Calculated properties

transition-state theory on r2SCAN+rVV10 gives the reaction Si(nPr)Cl3 → SiC3H7Cl2* + Cl* (Si(nPr)Cl3 = trichloro(propyl)silane) on bare (111) face of copper (0.88 nm² cell, gas at 10 Pa) (remark: this method missed its lab check on sticking probabilities; with estimated vibrations) a log10 of the prefactor of the reaction from the adsorbed state in s⁻¹ (250 °C) of 12.8 and a log10 of the rate constant of the reaction from the adsorbed state in s⁻¹ (250 °C) of 3.1.
transition-state theory on r2SCAN+rVV10 gives the reaction O-H* + HfCp2Me2 → O-Hf(C5H5)2Me* + CH4 (HfCp2Me2 = bis(cyclopentadienyl)dimethylhafnium) at a full inhibitor layer of butylphosphonic acid (bound by BuPO3H2 + OH* → PC4H10O3* + H2O; 3.4 per nm²) on amorphous SiO₂ with 4.1×10¹⁴ OH/cm² (1.45 nm² cell, gas at 10 Pa) (remark: not checked against measurements; from a constrained structure, not a true saddle; one patch of a glass that a learned potential made; the slab has a lower form; with estimated vibrations) a log10 of the prefactor of the reaction from the adsorbed state in s⁻¹ (250 °C) of 12.1 and a log10 of the rate constant of the reaction from the adsorbed state in s⁻¹ (250 °C) of -20.5.
transition-state theory on r2SCAN+rVV10 predicts that the reaction HfCl4 → HfCl3* + Cl* (opening one of the surface's Si-N bonds) on amorphous Si₃N₄ slab terminated by F (4.3 per nm²) and NH (4.3 per nm²) (1.16 nm² cell, gas at 10 Pa) (remark: this method missed its lab check on sticking probabilities; its edge-sharing tetrahedra may be unusually reactive; one patch of a glass that a learned potential made; the saddle covers only part of the step; the slab has a lower form; with estimated vibrations) has a log10 of the prefactor of the reaction from the adsorbed state in s⁻¹ (250 °C) of 12.0 and a log10 of the rate constant of the reaction from the adsorbed state in s⁻¹ (250 °C) of 0.3.
transition-state theory on r2SCAN+rVV10 predicts that the reaction Mo(PhEt)2 → Mo(PhEt)* + PhEt* (Mo(PhEt)2 = bis(ethylbenzene)molybdenum) at a full inhibitor layer of ethanol (bound by EtOH → C2H5O* + ½ H2; 6.7 per nm²), less one molecule per cell, on TiN (100), bare (1.78 nm² cell, gas at 10 Pa) (remark: not checked against measurements; from a constrained structure, not a true saddle; with estimated vibrations) has a log10 of the prefactor of the reaction from the adsorbed state in s⁻¹ (250 °C) of 12.8 and a log10 of the rate constant of the reaction from the adsorbed state in s⁻¹ (250 °C) of -16.4.
transition-state theory on r2SCAN+rVV10 predicts that the reaction O-[C3H9Si]* + MoO2Cl2 → O-MoO2Cl* + [C3H9Si]Cl at a full inhibitor layer of (diethylamino)trimethylsilane (bound by SiMe3(NEt2) + H* → SiC3H9* + C4H11N; 2.7 per nm²), less one molecule per cell, on amorphous Al₂O₃ with 7.2×10¹⁴ OH/cm² (1.11 nm² cell, gas at 10 Pa) (remark: not checked against measurements; one patch of a glass that a learned potential made; the slab has a lower form; with estimated vibrations) has a log10 of the prefactor of the reaction from the adsorbed state in s⁻¹ (400 °C) of 12.2 and a log10 of the rate constant of the reaction from the adsorbed state in s⁻¹ (400 °C) of 0.8.
transition-state theory on r2SCAN+rVV10 predicts that the reaction N-H* + HfCp(OMe)3 → N-Hf(OMe)3* + CpH (HfCp(OMe)3 = (cyclopentadienyl)trimethoxohafnium) on AlN(0001) with 0.75 ML NH₂ + 0.25 ML NH₃ on the surface Al atoms (1.00 nm² cell, gas at 10 Pa) (remark: this method missed its lab check on sticking probabilities; a lower path may exist; the polar slab has an unscreened field; with estimated vibrations) has a log10 of the prefactor of the reaction from the adsorbed state in s⁻¹ (250 °C) of 11.2 and a log10 of the rate constant of the reaction from the adsorbed state in s⁻¹ (250 °C) of -5.0.
transition-state theory on r2SCAN+rVV10 predicts that the reaction Ru(tmm)(CO)3 → Ru(tmm)(CO)2* + CO (Ru(tmm)(CO)3 = tricarbonyl(trimethylenemethane)ruthenium) on amorphous WO₃ with 4.1 OH/nm² (model of the native oxide on W) (1.46 nm² cell, gas at 10 Pa) (remark: this method missed its lab check on sticking probabilities; one patch of a glass that a learned potential made; with estimated vibrations) has a log10 of the prefactor of the reaction from the adsorbed state in s⁻¹ (250 °C) of 12.6 and a log10 of the rate constant of the reaction from the adsorbed state in s⁻¹ (250 °C) of -2.8.
transition-state theory on r2SCAN+rVV10 predicts that the reaction [C2H3O2]* + Hf(OtBu)4 → OtBu* + [C2H3O2]Hf(OtBu)3* (Hf(OtBu)4 = tetrakis(tert-butoxo)hafnium) at a full inhibitor layer of acetic acid (bound by AcOH → C2H3O2* + ½ H2; 7.4 per nm²) on bare (110) face of tungsten (1.48 nm² cell, gas at 10 Pa) (remark: not checked against measurements; a surface atom is drawn up, over an unknown barrier; from a constrained structure, not a true saddle; with estimated vibrations) has a log10 of the prefactor of the reaction from the adsorbed state in s⁻¹ (250 °C) of 9.7 and a log10 of the rate constant of the reaction from the adsorbed state in s⁻¹ (250 °C) of -69.5.